Pd2MgSr2 [C2/m] was studied in r2SCAN, where its absorptive part of the interband relative permittivity at 0.5 eV equals 71, its absorptive part of the interband relative permittivity at 0.75 eV equals 44, its absorptive part of the interband relative permittivity at 1 eV equals 30, its absorptive part of the interband relative permittivity at 1.25 eV equals 20, its absorptive part of the interband relative permittivity at 1.5 eV equals 16 and its absorptive part of the interband relative permittivity at 2 eV equals 9.9.
Within r2SCAN, V5Cr5P6 [Amm2] is found to have a saturation magnetic polarisation J_s of 0.59 T and a spin polarisation at the Fermi level of 11 %.
Within r2SCAN, Al3AuCa [I4mm] is found to have a DOS at the Fermi level (SOC included) of 0.35 per eV per atom.
Within r²SCAN+U, A-site-ordered perovskite Fe4Cu3DyO12 (remark: 4f levels left out) is found to have a theoretical band-gap energy of 0.96 eV.
Within r2SCAN, AlGaLa [Pnma] is found to have a density of states at the Fermi energy of 0.54 per eV per atom.
Ni6GeS2 [I4mm] was studied in HSE06, where its highest Ni on-site moment magnitude within atom-centered spheres equals 1.01 μB and its highest S on-site moment magnitude within atom-centered spheres equals 0.14 μB.
Within r²SCAN+rVV10, TiFeCs2S4 [Fddd] is found to have a net magnetization of 0.00 μB/atom.
Within r2SCAN, V2C [P-3m1] is found to have a number of electrons in occupied 3d states per V atom of 3.8, a V 3d-band center vs. E_F (occupied states) of -2.32 eV, a number of electrons in occupied 2p states per C atom of 3.3 and a C 2p-band center vs. E_F (occupied states) of -4.48 eV.
Within r2SCAN, Ca2Pt4Ge3P [P-4m2] is found to have an absorptive part of the interband relative permittivity at 0.5 eV of 66, an absorptive part of the interband relative permittivity at 0.75 eV of 44, an absorptive part of the interband relative permittivity at 1 eV of 30, an absorptive part of the interband relative permittivity at 1.25 eV of 27, an absorptive part of the interband relative permittivity at 1.5 eV of 23 and an absorptive part of the interband relative permittivity at 2 eV of 13.
Ru5NbHf4 [P4/mmm] was studied in r2SCAN, where its volume-normalised absorption cross-section of a small spherical particle in water over 400–700 nm equals 9.7 μm²/μm³ and its volume-normalised absorption cross-section of a small spherical particle in water over 700–1350 nm equals 4.9 μm²/μm³.
Pd2Sc5As [I4/mcm] was studied in r2SCAN, where its average Bader volume per Sc atom equals 13.2 Å^3, its average Bader volume per Pd atom equals 29.1 Å^3 and its average Bader volume per As atom equals 33.1 Å^3.
Sr4AsCl5 [C2/m] was studied in r²SCAN+rVV10, where its hole eff. mass (b direction) equals 0.46 m_e and its hole effective mass m_h* at 14° from [001] equals 33 m_e.
NaCdF3 [R3c] was studied in HSE06, where its theoretical smallest direct band-gap energy E_g,dir equals 5.59 eV and its bandgap calculated with spin–orbit coupling (SOC) equals 5.57 eV.
Cu2GaSe3 [Imm2] was studied in r2SCAN, where its C44 equals 36.9 GPa, its C55 equals 35.1 GPa and its C66 equals 14.9 GPa.
BaSm2ZnO5 [Pnma] was studied in r2SCAN, where its shear modulus equals 59.4 GPa, its Young's modulus of elasticity equals 155 GPa, its lateral contraction ratio ν equals 0.30, its D_calc equals 7.38 g/cc, its bulk modulus −V(∂P/∂V) equals 132 GPa and its universal anisotropy index A^U equals 0.79.
calcium iridate (CaIrO3) [P6_322] was studied in r2SCAN, where its absorptive part of the interband relative permittivity at 0.5 eV equals 1.2, its absorptive part of the interband relative permittivity at 0.75 eV equals 0.26, its absorptive part of the interband relative permittivity at 1 eV equals 0.10, its absorptive part of the interband relative permittivity at 1.25 eV equals 0.07, its absorptive part of the interband relative permittivity at 1.5 eV equals 0.06 and its absorptive part of the interband relative permittivity at 2 eV equals 0.03.
Within HSE06, VCu2CsBr8 [C2/m] is found to have a theoretical smallest direct band-gap energy E_g,dir of 0.72 eV.
AuCu3Ba2 [Fmmm] was studied in r2SCAN, where its C11 equals 61.1 GPa, its C12 equals 32.2 GPa, its C13 equals 32.4 GPa, its C22 equals 79.5 GPa, its C23 equals 38.6 GPa and its C33 equals 79.2 GPa.
Within r²SCAN+U, TaEu2CeO6 [P2_1/c] is found to have a net magnetization of 1.50 μB/atom.
PdYbGe [Imm2] was studied in r2SCAN, where its average Bader volume per Yb atom equals 15.6 Å^3, its average Bader volume per Pd atom equals 21.9 Å^3 and its average Bader volume per Ge atom equals 20.3 Å^3.
Within r²SCAN+rVV10, La2Pd2Se [R-3m] is found to have a reflection dip wavelength λ_dip of 500 nm and a dip reflectance of 35 %.
AgCeKS3 [Cmcm] was studied in r²SCAN+rVV10, where its bulk/shear modulus ratio equals 1.70, its longitudinal sound velocity v_L equals 3.82 km/s, its transverse sound velocity equals 2.19 km/s, its Debye velocity equals 2.44 km/s, its Debye temperature θ_D equals 249 K and its minimum lattice thermal conductivity κ_min equals 0.54 W m⁻¹ K⁻¹.
GdK3Cl6 [P2_1/c] was studied in HSE06, where its theoretical smallest direct band-gap energy E_g,dir equals 6.61 eV.
kuznetsovite (Hg3AsO4Cl) was studied in r2SCAN, where its formation energy per atom equals -0.87 eV/atom.